triclinic LuFe$_4$Hf$_3$O$_{12}$ (P1) | r²SCAN+U | ρ 7.93 g cm⁻³ | E$_{hull}$ (compound itself excluded from the hull) 66 meV per atom
cubic CaCu$_3$Cr$_4$O$_{12}$ (Im$\bar{3}$) | r²SCAN | ρ 5.57 g cm⁻³ | E$_{hull}$ (compound itself excluded from the hull) 27 meV per atom | energy of cohesion 4.99 eV/atom | Fermi-level density of states 0.58 per eV per atom
monoclinic RbCuNi$_2$S$_4$ (C2/m) | r²SCAN | ρ 3.52 g cm⁻³ | E$_{hull}$ (compound itself excluded from the hull) 40 meV per atom | energy of cohesion 3.84 eV/atom
triclinic Cr$_5$O$_8$ (P$\bar{1}$) | r²SCAN | ρ 5.12 g cm⁻³ | E$_{hull}$ (compound itself excluded from the hull) 17 meV per atom | energy of cohesion 5.45 eV/atom | Fermi-level density of states 0.12 per eV per atom
Fe4O5 (P1) | r²SCAN+U | ρ 5.05 g cm⁻³ | E$_{hull}$ (compound itself excluded from the hull) 93 meV per atom | Fermi-level density of states 0.06 per eV per atom
cubic MnFe$_2$S$_4$ (Fd$\bar{3}$m) | r²SCAN | ρ 3.82 g cm⁻³ | E$_{hull}$ (compound itself excluded from the hull) 56 meV per atom | energy of cohesion 4.14 eV/atom | Fermi-level density of states 0.10 per eV per atom
FeSbF8 (Cmme) | PBE | ρ 3.01 g cm⁻³ | E$_{hull}$ (compound itself excluded from the hull) -6 meV per atom | energy of cohesion 3.88 eV/atom
orthorhombic Tm$_2$HfO$_4$Br$_2$ (Ccce) | PBE | ρ 7.27 g cm⁻³ | E$_{hull}$ (compound itself excluded from the hull) 49 meV per atom